DFT results

DFT (PBEsol) run on BaPbSn2O6 [P4/mmm] finished: m_e* = 0.22 m₀